{"compound": "amorphous indium gallium zinc oxide with an atomic ratio of In:Ga:Zn = 4:1:1", "system": "O atom (neighbours Ga at 1.90 Å (which has 3 O), In at 2.12 Å (5 O), In at 2.47 Å (6 O); 3.36 Å from the defect) at an O vacancy holding one H (charge 0; as H on metal; the missing O was bonded to 3 In; nearest metals In at 1.9 Å, In at 2.3 Å, In at 2.8 Å, In at 3.1 Å and Ga at 3.1 Å)", "method": "DFT (r2SCAN)", "remark": "not checked against measurements; a learned potential made the glass; the structure isn't a minimum in HSE06; this form is never the stable one in HSE06", "A_iso(¹⁷O) [MHz]": -68.0, "smallest-magnitude ¹⁷O A-tensor principal component [MHz]": -50.0, "intermediate-magnitude principal value of the ¹⁷O hyperfine tensor [MHz]": -50.0, "¹⁷O hyperfine coupling A_zz (largest-magnitude principal value) [MHz]": -103}
{"compound": "amorphous indium gallium zinc oxide with an atomic ratio of In:Ga:Zn = 5:1:6", "system": "O atom (neighbours Zn at 1.96 Å (which has 4 O), Zn at 2.13 Å (4 O), In at 2.17 Å (5 O), In at 2.30 Å (4 O); 2.91 Å from the defect) at an O vacancy with one H 2.4 Å away (charge 0; as H on metal; the missing O was bonded to 2 In and 2 Zn; the metals nearest to the vacant site are In at 1.8 Å, In at 2.0 Å, In at 2.5 Å, Zn at 2.5 Å and Zn at 2.8 Å)", "method": "LAK on r2SCAN geometries", "remark": "not checked against measurements; a learned potential made the glass; it may ionize in a larger cell; this form is never the stable one in HSE06", "A_iso(¹⁷O) [MHz]": -61.3, "smallest-magnitude ¹⁷O A-tensor principal component [MHz]": -51.8, "intermediate-magnitude principal value of the ¹⁷O hyperfine tensor [MHz]": -52.2, "¹⁷O hyperfine coupling A_zz (largest-magnitude principal value) [MHz]": -79.9}
{"compound": "amorphous indium gallium zinc oxide with an atomic ratio of In:Ga:Zn = 2:1:1", "system": "O atom (neighbours Zn at 1.94 Å (which has 4 O), In at 2.05 Å (4 O), In at 2.12 Å (5 O); 2.82 Å from the defect) at an O vacancy with one H 3.2 Å away (charge 0; as H on metal; the missing O was bonded to 2 Ga and 1 Zn; the metals nearest to the vacant site are Ga at 1.8 Å, In at 1.9 Å, Zn at 1.9 Å, Ga at 3.2 Å and Ga at 3.3 Å)", "method": "LAK on r2SCAN geometries", "remark": "not checked against measurements; a learned potential made the glass; this form is never the stable one in HSE06", "A_iso(¹⁷O) [MHz]": -70.0, "smallest-magnitude ¹⁷O A-tensor principal component [MHz]": -54.0, "intermediate-magnitude principal value of the ¹⁷O hyperfine tensor [MHz]": -54.0, "¹⁷O hyperfine coupling A_zz (largest-magnitude principal value) [MHz]": -101}
{"compound": "low-density amorphous structure of InGaZnO4 at 4.75 grams per cubic centimetre", "system": "O atom (neighbours Zn at 2.03 Å (which has 4 O), In at 2.06 Å (3 O), In at 2.08 Å (5 O); 5.52 Å from the defect) at an O vacancy holding one H (charge 0; as H on metal; the missing O was bonded to 1 In, 1 Ga and 1 Zn; nearest metals In at 2.1 Å, Zn at 2.1 Å, Ga at 3.0 Å, Ga at 3.5 Å and Zn at 3.7 Å)", "method": "LAK on r2SCAN geometries", "remark": "not checked against measurements; a learned potential made the glass; this form is never the stable one in HSE06", "A_iso(¹⁷O) [MHz]": -69.0, "smallest-magnitude ¹⁷O A-tensor principal component [MHz]": -49.0, "intermediate-magnitude principal value of the ¹⁷O hyperfine tensor [MHz]": -49.0, "¹⁷O hyperfine coupling A_zz (largest-magnitude principal value) [MHz]": -109}